r2SCAN+D3(BJ) predicts that the (110) surface of WVO4 (space group I41md) (9.4 Å film) has an E_surf of 1.4 J/m2.